Calculated properties

formula, symmetry, system, functional, remark, computed energy band gap [eV], experiment
ordered W0.5Mo0.5O3, -, 2D form, HSEsol, -, 2.31, -
CsAu3AsCl, P3m1, -, GW (G0W0 from PBE), -, 1.00, -
MoPt2-type VNi2, -, ε_biax = +1.5% in the (010) plane, DFT (PBE), -, 0.00, -
ordered ReSe1.5S0.5, -, "2D form, biaxial strain ε∥ = +1.5%", HSE06 hybrid DFT, -, 1.98, -
ordered Sb2S1.5Se0.5Te, -, 2D form, PBE+D3(BJ), -, 0.66, -
Pb6S3SeTe2, P2/m, +1.5% biaxial strain in the (001) plane, DFT (PBE), -, 0.25, -
HfZrO4, Cmmm, at 4 GPa, SCAN, -, 4.25, -
H2Cd2SiO5, Imm2, lattice parameters set to H2Zn2SiO5 values, HSE06@PBE, -, 3.76, -
ZnGeSe2, P4mm, -, rVV10, -, 0.00, -
AlPb2NbO6, I4mm, "Amm2 ordered phase, 100% dissimilar pairs", HSE06 hybrid DFT, -, 3.65, -
germanium difluoride, Pnma, "ε_[010] = -1.5%, uniaxial", vdW-DF, -, 4.27, -
TiIrO4, Cmmm, -2% uniaxial strain along [001], DFT-LDA, -, 0.00, -
CsCdI2Br, Pmmm, "+2.4% strain along the [010] axis, no transverse cell relaxation", DFT-LDA, -, 1.16, -
ZrSnSSe3, -, 2D form, HSE06 hybrid DFT, "doubtful: the step to a band edge, which was taken from another method's bands, may not hold here", 0.18, -
Cu2ZnGeTe4, I-42m, P = 4 GPa, rVV10, -, 0.00, -
chalcostibite-type copper antimony diselenide, -, -, DFT (PBE), -, 0.55, optical gap 1.05 eV